First-principles data

compound	space group	case	theory	result
monoclinic Cu₂SiS₃	Cc, monoclinic	-	optB88-vdW	formation enthalpy -0.6 eV/atom
SnGeSi	C2/m, monoclinic	biaxially strained by -1.6% in the (100) plane	HSE06 hybrid DFT	calculated bandgap 0.4 eV
W₃Mo₂Ta	P4/mmm, tetragonal	-	vdW-DF2	DOS near E_F (about ±0.2 eV) 0.492 states/eV per atom
CuLiNaPS₄	I-4, tetragonal	biaxially strained by +1.6% in the (001) plane	r2SCAN meta-GGA	ε(0) 9
Mg2Cd2Se2TeS	P1	-	HISS	calculated smallest valence-to-conduction band gap at the same k-point 2.834 eV
Cd₂PAt	I-42d, tetragonal	-	DFT (PBEsol)	frequency of the lowest Γ-point optical mode (negative values denote imaginary frequencies) 28.28 cm⁻¹
PdNi2Ga	P4/mmm	-	DFT (PBEsol)	DOS near E_F (about ±0.2 eV) 0.910 states/eV per atom; mean Fermi velocity ⟨v_F⟩ 2.563 10⁵ m/s; spin polarization near E_F -41.59 %; largest atomic spin magnetic moment 0.342 μB
In₂AgAuNi	P3m1, trigonal	-	DFT (PBEsol)	frequency of the lowest Γ-point optical mode (negative values denote imaginary frequencies) 61.99 cm⁻¹